First-principles data

antifluorite Li2Te (space group Fm-3m) was studied in r²SCAN, where its conduction-band density of states effective mass equals 0.77 m_0, its m*$_{DOS}$,h equals 2.56 m_0, its average hole effective mass (r2SCAN) equals 0.78 m_0, its minimum energy separation to the next conduction band for states near the CBM equals 2.06 eV, its m*$_{e}$ along the lightest axis equals 0.36 m_0 and its maximum directional electron effective mass equals 0.36 m_0.
Within r²SCAN+rVV10, spinel cadmium orthosilicate is found to have a conduction-band density of states effective mass of 0.30 m_0, a m*$_{DOS}$,h of 3.24 m_0, a minimum energy separation to the next conduction band for states near the CBM of 1.94 eV, a m*$_{e}$ along the lightest axis of 0.30 m_0, a maximum directional electron effective mass of 0.30 m_0 and an absolute CBM offset between spin channels of 0.00 eV.
Within r²SCAN, LiPtAsS$_{2}$ (space group No. 4) is found to have a conduction-band density of states effective mass of 1.43 m_0, a m*$_{DOS}$,h of 3.54 m_0, an average hole effective mass (r2SCAN) of 0.96 m_0, a minimum energy separation to the next conduction band for states near the CBM of 0.83 eV, a m*$_{e}$ along the lightest axis of 0.41 m_0 and a maximum directional electron effective mass of 0.87 m_0.
Within a calculation of effective masses (r²SCAN on HSE06's structure, without spin-orbit coupling), LiBe$_{2}$BS$_{4}$ (space group No. 31) is found to have a conduction-band density of states effective mass of 1.02 m_0, a m*$_{DOS}$,h of 0.88 m_0, a mean hole effective mass m$_{h}$* of 0.72 m_0, a minimum energy separation to the next conduction band for states near the CBM of 1.06 eV, a m*$_{e}$ along the lightest axis of 0.43 m_0 and a maximum directional electron effective mass of 3.78 m_0.
Within r²SCAN, LiCuAlBS4 (space group Pc) is found to have a conduction-band density of states effective mass of 1.49 m_0, a m*$_{DOS}$,h of 5.33 m_0, a minimum energy separation to the next conduction band for states near the CBM of 0.46 eV, a m*$_{e}$ along the lightest axis of 0.62 m_0, a maximum directional electron effective mass of 4.45 m_0 and an absolute CBM offset between spin channels of 0.00 eV.
Sr$_{4}$Nd$_{4}$Ga$_{3}$AlO$_{16}$ (space group No. 1) was studied in r²SCAN, where its conduction-band density of states effective mass equals 0.66 m_0, its m*$_{DOS}$,h equals 2.77 m_0, its average hole effective mass (r2SCAN) equals 1.76 m_0, its minimum energy separation to the next conduction band for states near the CBM equals 0.33 eV, its m*$_{e}$ along the lightest axis equals 0.55 m_0 and its maximum directional electron effective mass equals 0.91 m_0.
Within r²SCAN, NaPtAsS$_{2}$ (space group No. 4) is found to have a conduction-band density of states effective mass of 1.65 m_0, a m*$_{DOS}$,h of 2.66 m_0, an average hole effective mass (r2SCAN) of 1.05 m_0, a minimum energy separation to the next conduction band for states near the CBM of 0.69 eV, a m*$_{e}$ along the lightest axis of 0.45 m_0 and a maximum directional electron effective mass of 1.07 m_0.
CsKAgNbS$_{4}$ (space group No. 82) was studied in r²SCAN+rVV10, where its conduction-band density of states effective mass equals 0.76 m_0, its m*$_{DOS}$,h equals 3.64 m_0, its minimum energy separation to the next conduction band for states near the CBM equals 0.54 eV, its m*$_{e}$ along the lightest axis equals 0.62 m_0, its maximum directional electron effective mass equals 0.91 m_0 and its absolute CBM offset between spin channels equals 0.00 eV.
TlAl3(BO3)4 (space group R32) was studied in r²SCAN+rVV10, where its conduction-band density of states effective mass equals 0.53 m_0, its m*$_{DOS}$,h equals 24.19 m_0, its m*$_{e}$ along the lightest axis equals 0.51 m_0, its maximum directional electron effective mass equals 0.63 m_0, its absolute CBM offset between spin channels equals 0.00 eV and its minimum VB1–VB2 splitting over states near the VBM equals 0.15 eV.
Ba$_{18}$Y$_{11}$BiMo$_{6}$O$_{54}$ (space group No. 2) was studied in r²SCAN, without spin-orbit coupling, at 300 K, where its conduction-band density of states effective mass equals 5.89 m_0 and its m*$_{DOS}$,h equals 9.96 m_0.
Within r²SCAN, Sr$_{3}$As$_{2}$S$_{6}$ (space group No. 161) is found to have a conduction-band density of states effective mass of 3.32 m_0, a m*$_{DOS}$,h of 2.69 m_0, a minimum energy separation to the next conduction band for states near the CBM of 0.05 eV, a m*$_{e}$ along the lightest axis of 1.68 m_0, a maximum directional electron effective mass of 1.89 m_0 and an absolute CBM offset between spin channels of 0.00 eV.
Within r²SCAN+rVV10, Tl(SO$_{4}$)F (space group No. 15) is found to have a conduction-band density of states effective mass of 0.80 m_0, a m*$_{DOS}$,h of 2.99 m_0, a minimum energy separation to the next conduction band for states near the CBM of 1.40 eV, a m*$_{e}$ along the lightest axis of 0.67 m_0, a maximum directional electron effective mass of 0.93 m_0 and an absolute CBM offset between spin channels of 0.00 eV.
LiSi$_{3}$CN$_{3}$ (space group No. 36) was studied in a calculation of effective masses (r²SCAN on HSE06's structure, without spin-orbit coupling), where its conduction-band density of states effective mass equals 0.78 m_0, its m*$_{DOS}$,h equals 7.46 m_0, its mean hole effective mass m$_{h}$* equals 2.81 m_0, its minimum energy separation to the next conduction band for states near the CBM equals 0.31 eV, its m*$_{e}$ along the lightest axis equals 0.38 m_0 and its maximum directional electron effective mass equals 0.62 m_0.
Cs$_{3}$Tb$_{2}$Te$_{2}$BrCl$_{4}$ (space group No. 59) was studied in r²SCAN+rVV10, where its conduction-band density of states effective mass equals 1.57 m_0, its m*$_{DOS}$,h equals 3.19 m_0, its minimum energy separation to the next conduction band for states near the CBM equals 0.00 eV, its m*$_{e}$ along the lightest axis equals 0.34 m_0, its maximum directional electron effective mass equals 47.73 m_0 and its absolute CBM offset between spin channels equals 0.00 eV.
Zn$_{3}$TiGe$_{2}$O$_{9}$ (space group No. 147) was studied in r²SCAN+rVV10, where its conduction-band density of states effective mass equals 0.83 m_0, its m*$_{DOS}$,h equals 13.60 m_0, its minimum energy separation to the next conduction band for states near the CBM equals 0.15 eV, its m*$_{e}$ along the lightest axis equals 0.64 m_0, its maximum directional electron effective mass equals 2.84 m_0 and its absolute CBM offset between spin channels equals 0.00 eV.
SiBAsO$_{6}$ (space group No. 19) was studied in r²SCAN+rVV10, where its conduction-band density of states effective mass equals 0.71 m_0, its m*$_{DOS}$,h equals 11.18 m_0, its minimum energy separation to the next conduction band for states near the CBM equals 0.32 eV, its m*$_{e}$ along the lightest axis equals 0.69 m_0, its maximum directional electron effective mass equals 0.78 m_0 and its absolute CBM offset between spin channels equals 0.00 eV.
Ag$_{3}$InF$_{6}$ (space group No. 132) was studied in r²SCAN+rVV10, where its conduction-band density of states effective mass equals 0.45 m_0, its m*$_{DOS}$,h equals 5.88 m_0, its minimum energy separation to the next conduction band for states near the CBM equals 2.43 eV, its m*$_{e}$ along the lightest axis equals 0.41 m_0, its maximum directional electron effective mass equals 0.54 m_0 and its absolute CBM offset between spin channels equals 0.00 eV.
Cu2MgSiS4 (space group Pmn21) was studied in r²SCAN, where its conduction-band density of states effective mass equals 0.29 m_0, its m*$_{DOS}$,h equals 1.61 m_0, its minimum energy separation to the next conduction band for states near the CBM equals 0.38 eV, its m*$_{e}$ along the lightest axis equals 0.26 m_0, its maximum directional electron effective mass equals 0.36 m_0 and its absolute CBM offset between spin channels equals 0.00 eV.
Within r²SCAN+rVV10, Mg9Zn2O10(OH)F (space group P2/m) is found to have a conduction-band density of states effective mass of 0.58 m_0, a m*$_{DOS}$,h of 4.73 m_0, a minimum energy separation to the next conduction band for states near the CBM of 0.20 eV, a m*$_{e}$ along the lightest axis of 0.39 m_0, a maximum directional electron effective mass of 9.52 m_0 and an absolute CBM offset between spin channels of 0.00 eV.
Sn(SO$_{4}$)(SeO$_{4}$) (space group No. 147) was studied in r²SCAN+rVV10, where its conduction-band density of states effective mass equals 0.70 m_0, its m*$_{DOS}$,h equals 19.33 m_0, its minimum energy separation to the next conduction band for states near the CBM equals 0.50 eV, its m*$_{e}$ along the lightest axis equals 0.59 m_0, its maximum directional electron effective mass equals 1.24 m_0 and its absolute CBM offset between spin channels equals 0.00 eV.
Within r²SCAN, Li2CdGeS4 (space group I-4) is found to have a conduction-band density of states effective mass of 1.17 m_0, a m*$_{DOS}$,h of 4.90 m_0, a minimum energy separation to the next conduction band for states near the CBM of 0.85 eV, a m*$_{e}$ along the lightest axis of 0.63 m_0, a maximum directional electron effective mass of 1.84 m_0 and an absolute CBM offset between spin channels of 0.00 eV.
NaAgSc$_{2}$O$_{4}$ (space group No. 194) was studied in r²SCAN+rVV10, where its conduction-band density of states effective mass equals 3.72 m_0, its m*$_{DOS}$,h equals 15.95 m_0, its minimum energy separation to the next conduction band for states near the CBM equals 0.00 eV, its m*$_{e}$ along the lightest axis equals 2.64 m_0, its maximum directional electron effective mass equals 5.49 m_0 and its absolute CBM offset between spin channels equals 0.00 eV.
BiGaF$_{8}$ (space group No. 12) was studied in r²SCAN+rVV10, where its conduction-band density of states effective mass equals 1.10 m_0, its m*$_{DOS}$,h equals 16.69 m_0, its minimum energy separation to the next conduction band for states near the CBM equals 0.26 eV, its m*$_{e}$ along the lightest axis equals 1.08 m_0, its maximum directional electron effective mass equals 1.23 m_0 and its absolute CBM offset between spin channels equals 0.00 eV.
LiCuMgSiS$_{4}$ (space group No. 4) was studied in r²SCAN, where its conduction-band density of states effective mass equals 0.80 m_0, its m*$_{DOS}$,h equals 3.71 m_0, its minimum energy separation to the next conduction band for states near the CBM equals 0.13 eV, its m*$_{e}$ along the lightest axis equals 0.37 m_0, its maximum directional electron effective mass equals 0.86 m_0 and its absolute CBM offset between spin channels equals 0.00 eV.
Within r²SCAN+rVV10, K$_{4}$Bi$_{2}$Si$_{2}$O$_{7}$(CO$_{3}$)$_{2}$ (space group No. 166) is found to have a conduction-band density of states effective mass of 1.65 m_0, a m*$_{DOS}$,h of 3.50 m_0, a minimum energy separation to the next conduction band for states near the CBM of 0.25 eV, a m*$_{e}$ along the lightest axis of 0.79 m_0, a maximum directional electron effective mass of 0.92 m_0 and an absolute CBM offset between spin channels of 0.00 eV.
Within r²SCAN, cinnabar mercuric telluride is found to have a conduction-band density of states effective mass of 0.39 m_0, a m*$_{DOS}$,h of 0.90 m_0, an average hole effective mass (r2SCAN) of 0.85 m_0, a minimum energy separation to the next conduction band for states near the CBM of 1.58 eV, a m*$_{e}$ along the lightest axis of 0.22 m_0 and a maximum directional electron effective mass of 0.42 m_0. In experiments on HgTe (F-43m), the hole mass is 0.5 m_e and the electron mass is 0.029 m_e (2e+15 carriers per cm³, bulk).
Within r²SCAN+rVV10, without spin-orbit coupling, at 300 K, Y$_{3}$AgSiSe$_{7}$ (space group No. 173) is found to have a conduction-band density of states effective mass of 1.36 m_0 and a m*$_{DOS}$,h of 1.59 m_0.
Within r²SCAN+rVV10, GeAs2O7 (space group C2) is found to have a conduction-band density of states effective mass of 0.38 m_0, a m*$_{DOS}$,h of 4.67 m_0, a minimum energy separation to the next conduction band for states near the CBM of 3.63 eV, a m*$_{e}$ along the lightest axis of 0.37 m_0, a maximum directional electron effective mass of 0.40 m_0 and an absolute CBM offset between spin channels of 0.00 eV.
AlCrO$_{3}$ (space group No. 161) was studied in r²SCAN, without spin-orbit coupling, at 300 K, where its conduction-band density of states effective mass equals 4.50 m_0 and its m*$_{DOS}$,h equals 9.36 m_0.
Within r²SCAN+rVV10, without spin-orbit coupling, at 300 K, CsGaSe$_{2}$ (space group No. 12) is found to have a conduction-band density of states effective mass of 1.20 m_0 and a m*$_{DOS}$,h of 2.08 m_0.
silicon(IV) sulfide (space group No. 43) was studied in r²SCAN+rVV10, without spin-orbit coupling, at 300 K, where its conduction-band density of states effective mass equals 3.00 m_0 and its m*$_{DOS}$,h equals 7.36 m_0.
GeSi$_{2}$O$_{6}$ (space group No. 136) was studied in r²SCAN+rVV10, where its conduction-band density of states effective mass equals 0.43 m_0, its m*$_{DOS}$,h equals 1.31 m_0, its minimum energy separation to the next conduction band for states near the CBM equals 0.91 eV, its m*$_{e}$ along the lightest axis equals 0.39 m_0, its maximum directional electron effective mass equals 0.47 m_0 and its absolute CBM offset between spin channels equals 0.00 eV.